m-ZrO2, complex formed by a substitutional lanthanum impurity at the zirconium site and a substitutional titanium impurity at the zirconium site, charge -2, spin 1/2, about C1 symmetry, nucleus: O with 1 Ti at 1.92 Å, 1 Zr at 2.05 Å and 1 La at 2.27 Å, 1.92 Å from the atom with the most spin
functional: r2SCAN on HSE06 geometries
remark: in a test radical the isotropic part was over 25% off the all-electron value
¹⁷O isotropic hyperfine coupling constant: 3.44 MHz
¹⁷O anisotropic hfi parameter (A∥ − a)/2: -2.52 MHz